Simulation summary

When a (1 5 0) slab of C49 TiSi2 (Cmcm) is calculated with DFT (PBEsol), the E_vac − EF is 4.44 eV. Experimentally, TiSi2 (Fddd) has a work function of 3.95 eV.
We ran r2SCAN meta-GGA on a (0 1 0) slab of MnFeCo (P2_1/m) and found that its E_vac − EF is 4.52 eV.
We ran RPBE on a (1 1 2) slab of CoPd7 (I4/mmm) and found that its E_vac − EF is 4.68 eV.
We ran r2SCAN meta-GGA on a (1 1 1) slab of TaPd12 (Im-3) and found that its E_vac − EF is 4.93 eV.
We ran r2SCAN meta-GGA on a (21-30) slab of NiAs-type PtSb and found that its E_vac − EF is 4.71 eV.
We ran r2SCAN meta-GGA on a (0 1 0) slab of TiW3 (Immm) and found that its E_vac − EF is 4.79 eV.
We ran r2SCAN meta-GGA on a (2 1 0) slab of MgRuSb (F-43m) and found that its E_vac − EF is 3.71 eV.
When a (1 0 0) slab of Ti3O5 (C2/m) is calculated with r2SCAN meta-GGA, the E_vac − EF is 3.92 eV.
When the (11-24) surface of MnGe (P63/mmc) is calculated with r2SCAN meta-GGA, the E_vac − EF is 4.44 eV.
When a (2 0 1) slab of LaYPd6 (P4/mmm) is calculated with r2SCAN meta-GGA, the E_vac − EF is 3.80 eV.
When a (3-1-21) slab of Mg3In4 (R-3) is calculated with r2SCAN+rVV10, the E_vac − EF is 3.94 eV.
We ran r2SCAN meta-GGA on a (2 1 1) slab of CaY4Cu4Zn (P4/m) and found that its E_vac − EF is 3.22 eV.
We ran r2SCAN meta-GGA on a (1 0 1) slab of MnCoGe (Pnma) and found that its E_vac − EF is 4.36 eV.
We ran r2SCAN+rVV10 on the (102) surface of KCoGa6 (P4/mmm) and found that its E_vac − EF is 3.77 eV.
When a (0 0 1) slab of FeB-type TiSi is calculated with r2SCAN meta-GGA, the E_vac − EF is 3.95 eV.
We ran r2SCAN+rVV10 on a (0001) slab of K3Na3Bi7Te14 (R-3) and found that its E_vac − EF is 3.66 eV.
We ran r2SCAN meta-GGA on a (1 0 -1) slab of Ti5NbC6 (C2/m) and found that its E_vac − EF is 4.20 eV.
When a (3 3 1) slab of Mn2WSi (Fm-3m) (nonmagnetic calculation) is calculated with r2SCAN meta-GGA, the E_vac − EF is 4.63 eV.
We ran r2SCAN+rVV10 on a (0001) slab of In2SbS2 (P-3m1) and found that its E_vac − EF is 4.65 eV.
When a (2 3 1) slab of AgAu4 (I4/m) is calculated with r2SCAN meta-GGA, the E_vac − EF is 4.85 eV.
We ran r2SCAN meta-GGA on a (11-22) slab of Ti6N5 (P6_3/mcm) and found that its E_vac − EF is 3.48 eV.
When a (1 1 2) slab of Pd4AgHg3 (P4/mmm) is calculated with r2SCAN meta-GGA, the E_vac − EF is 4.64 eV.
We ran r2SCAN meta-GGA on a (1 0 0) slab of CuBe11Se12 (Fdd2) and found that its E_vac − EF is 5.80 eV.
We ran DFT (PBEsol) on a (0001) slab of TiTaAuN (P-3m1) and found that its E_vac − EF is 4.40 eV.